{"compound": "rhombohedral CoI₁₂Y₇", "space_group": "R3̄, #148", "system": "neutral I vacancy defect (site 1 of 2), supercell size: 40 atoms, reference: pure elements", "method": "MACE-MPA-0 (machine-learned potential)", "defect formation energy [eV]": 2.90}
{"compound": "monoclinic AgAu₂InMg₂Y₃", "space_group": "Cm, #8", "system": "Pt atom occupying an Au lattice site, sublattice concentration 1/6", "method": "WC", "near-Fermi-level density of states (DOS, window half-width ≈ 0.4 eV) [states/eV per atom]": 0.674}